Simulation summary

DFT (r2SCAN) predicts that orthorhombic strontium beryllium phosphide (Sr2BeP2) [Cmc21] has a unit cell dimension a of 3.989 angstrom, a cell length b of 17.04 angstrom, a unit cell dimension c of 7.296 angstrom, a density of 3.297 g/cm3 and an average distance from each atom to its closest neighbor of 2.521 angstrom.
Measurements on unstrained MnCo2Sn (Fm-3m) find a saturation moment per atom of 1.27 μB. PBEsol+SOC predicts that cubic MnCo2Sn intermetallic [Fm-3m] (+3% biaxial strain in the (001) plane) has a magnetic moment per atom of 1.3 Bohr magnetons per atom.
HISS+SOC predicts that Cd2Zn2S3Te [R3m] (-2% biaxial strain in the (0001) plane) has a calculated smallest valence-to-conduction band gap at the same k-point of 0.364 eV, a total energy per atom referenced to zero strain of 7.026 meV atom⁻¹ and an average in-plane stress (tensile positive) of -2.395 GPa.
hybrid DFT (HSE06) predicts that trigonal TiSi2C3 [P3m1] (+0.5% biaxial strain in the (10-10) plane) has a calculated bandgap energy of 1.9 eV.